First-principles data

We ran rev-vdW-DF2 on IrO(hfac)* → IrO* + hfac* on the Ir(211) surface (hfac: hexafluoroacetylacetonate) (remark: the saddle is mainly another motion than the bond's breaking) and found that its Ir-O distance in the transition state (breaking bond) is 2.60 Å, its magnitude of the transition state's imaginary frequency (rigid slab) is 165 cm-1, its net Bader charge on the adsorbate in the transition state is -0.84 e and its zero-point correction to the forward barrier is 0.00 eV.